First-principles data

Task: estimate the r²SCAN+rVV10 result for MoO2Cl2 adsorbed on a full inhibitor layer of aniline (bound by aniline → C6H6N* + ½ H2; 2.0 per nm²) on pristine Co(0001) (1.47 nm² supercell) (remark: the inhibitors move aside, over an unknown barrier).
Answer: closest O···Co contact, O of the molecule to Co of the surface 1.92 angstrom, closest Mo···Co contact, Mo of the molecule to Co of the surface 2.51 angstrom, height of the precursor Mo atom above the topmost heavy atom of the undisturbed layer 0.1 angstrom and sum of the Bader net atomic charges over the adsorbed molecule -1.65 e